First-principles data

Formula	Space group	Case	Theory	Remark	Result	lab value
Nb8As3P5	Cm	+3% biaxial strain in the (001) plane	DFT-PBEsol	doubtful: the average over energy may be far from the value at the Fermi level itself, and can even change the other way	density of states within about 0.4 eV of the Fermi level 0.295 states/eV per atom	-
Mn2IrPd	C2/m	+2% biaxial strain in the (001) plane	DFT-PBE	-	density of states within about 0.4 eV of the Fermi level 0.939 states/eV per atom; largest spin moment on one atom 3.246 μB	-
L12 Pt3Mn	Pm-3m	spins alternating (110) planes	DFT-PBE	-	density of states within about 0.4 eV of the Fermi level 0.867 states/eV per atom; largest spin moment on one atom 3.668 μB; energy relative to the ferromagnetic start 34.66 meV per Mn atom	Pt3Mn (Pm-3m): ordered moment 3.72 μB (for Mn, Mn site, incompletely ordered alloy, polarized neutron diffraction)
MgMnZnN3	Cc	-	DFT-PBEsol	-	density of states within about 0.4 eV of the Fermi level 0.253 states/eV per atom; spin polarisation near the Fermi level 9.20 %; largest spin moment on one atom 1.705 μB	-